Rb2CuCl4 (Cmce) was studied in revTPSS, where its bulk modulus equals 14 GPa.
scheelite-type LiGdF4 was studied in r²SCANh, where its computed band gap equals 8.98 eV.